First-principles data

CaMnS₂O₈ in C2/m, monoclinic by SCAN+rVV10 → total magnetic moment per atom 0.4 μB/atom
MnFe₂Pt in R3̄m, rhombohedral, at the lattice parameters of MnFe₂Ni by rev-vdW-DF2 (remark: doubtful) → total magnetic moment per atom 0.8 μB/atom
BaCoCu₂O₄ in P4/mmm, tetragonal by mTASK → total magnetic moment per atom 0.3 μB/atom
CsNdS2 in P63/mmc, at 1 GPa by r2SCAN → total magnetic moment per atom 0.8 μB/atom
YCuMnGe₂ in I4̄m2, tetragonal, ε_[110] = +1.5%, uniaxial by HSE06 → total magnetic moment per atom 0.8 μB/atom
Mn₂C in I4/mcm, tetragonal, at the lattice parameters of Mn₂B by HSE06 → total magnetic moment per atom 1.9 μB/atom
BaFeRuO₆ in P312, trigonal by WC (remark: doubtful) → total magnetic moment per atom 0.0 μB/atom
Sr₂AlFeO₆ in Fm3̄m, cubic by PBEsol (remark: not the ground state) → total magnetic moment per atom 0.3 μB/atom